DFT results

compound & symmetry & case & experimental value & method & remark & surface energy [J/m²] \\
\hline
Ti(11$\bar{2}$0) surface & R$\bar{3}$m & film thickness 5.8 Å & Ti (P63/mmc): mean surface energy = 1.7 J/m² & EAM (force field) & - & 1.50 \\
intermetallic Fe$_4$Pt$_3$Ni(110) surface & P4/mmm & film thickness 3.8 Å & - & DFT-LDA & doubtful: it includes the strain energy of another functional's geometry & 2.97 \\
zirconium cobalt nickel antimonide (Zr$_2$CoNiSb$_2$) & I$\bar{4}$2d & (110) slab, film thickness 8.5 Å & - & MACE-MPA-0 (machine-learned potential) & - & 1.51 \\
Ag2GeSTe2 & Cmc21 & (100) surface, 13.0 Å film & - & DFT-LDA & doubtful: it includes the strain energy of another functional's geometry & 0.21 \\
BeCdSSe(11$\bar{2}$0) surface & P3m1 & film thickness 13.3 Å & - & DFT (PBEsol) & - & -0.01 \\
intermetallic Ca$_4$PtAu(101) surface & P4/mmm & film thickness 16.2 Å & - & r2SCAN+D3(BJ) & - & 0.62 \\
V4Pd & Fmmm & (010) surface, 6.4 Å film & - & HSE06 hybrid DFT & doubtful: it includes the strain energy of another functional's geometry & 2.41 \\
intermetallic ZrAgAl(11$\bar{2}$0) surface & P6$_3$/mmc & film thickness 4.5 Å & - & MS0 & doubtful: it includes the strain energy of another functional's geometry & 1.50 \\